Computed values

NH4GaF4 in I4/mcm
functional: r2SCAN+rVV10
enthalpy of formation: -1.76 eV/atom